First-principles data

| compound | case | functional | TS distance between the two Si atoms that become bonded [angstrom] | transition-state interatomic distance of the I–Si bond made in the reaction [angstrom] | transition-state interatomic distance of the Si–I bond broken in the reaction [angstrom] | ν_i(TS), lower bound [1/cm] |
|---|---|---|---|---|---|---|
| otherwise H-covered Si(001)-2×1 with rebonded SB steps | reaction SiH2I2(g) → SiH2I* + I* (dissociative adsorption) at two neighbouring rebonded atoms at a step's foot (bare Si and bare Si), 4.73 nm² cell | r²SCAN+rVV10 | 3.41 | 2.75 | 2.56 | 65 |